First-principles data

Formula; Case; Method; Result
wurtzite GaN; defect pair of boron at the gallium position and lithium in an interstitial position, charge +1, Cs symmetry, atom: the defect's Li, with 5 N, 1 B and 5 Ga as neighbours; r²SCAN; "largest wavenumber from the one-atom partial Hessian (rest of the lattice frozen) 639 cm^-1; Einstein wavenumber along the intermediate principal axis (all other atoms fixed) 553 cm^-1; Einstein-oscillator wavenumber ν̃_E for one atom vibrating along its axis of smallest force constant in an otherwise rigid lattice 434 cm^-1"
the reaction Ru(cod)(CO)3(g) + 9/16 chd(g) → Ru(s) + 0.9062 cod(g) + 15/16 C6H6(g) + 3/2 CO2(g); chd: 1,3-cyclohexadiene, cod: 1,5-cyclooctadiene; CCSD(T) with measured sublimation enthalpies; Δ_rH(298 K) -0.93 eV